{"formula": "Ca2BaNP", "sg": "P4/mmm, tetragonal", "case": "at 3 GPa", "xc": "OFR2", "volume [Å³ per atom]": 23}